Simulation summary

| crystal | symmetry | theory | energy of formation [eV per atom] |
|---|---|---|---|
| SrCa2Mn2O6 | I4/mmm | PBE+U | -2.6 |
| Cs$_{3}$MgFe$_{2}$F$_{9}$ | P6$_{3}$/mmc, no. 194 | PBE+U | -3.0 |